[WC] Nb3TaO8 (space group #21): calculated band gap Eg = 0.00 eV